Hf3NbCN3 (P3m1) / GGA-PBEsol / bulk resistivity at room temperature 39 μΩ·cm
Ag2AlGaO4 (I-4, no. 82) / PET-OMat-S+D3(BJ) (machine-learned potential) (remark: doubtful: the cell is unstable against strain in DFT) / c44 28.67 GPa / ν_VRH 0.392 / longitudinal wave speed cL in a polycrystal 4.954 km/s / transverse acoustic velocity vT in polycrystalline form 2.092 km/s / elastic Debye temperature θD 297.8 K
ordered Sn0.2Si0.4Ge0.4 (Cm, no. 8), at 1 GPa / HSE06 (remark: without LO-TO splitting) / highest optical phonon frequency at Γ 415 1/cm
Y2RhNi (P4/mmm) / HSE06 (remark: without LO-TO splitting) / highest optical phonon frequency at Γ 208 1/cm